Compound & Space group & Functional & Crystallographic density D$_{x}$ [g/cm3] & ΔE vs. competing phases [meV per atom] & Cohesive energy [eV/atom] & Fermi-level density of states [per eV per atom] \\
\hline
Cs2Au2ICl5 & Cmmm & r2SCAN+rVV10 & 5.09 & 11 & 2.94 & 0.09 \\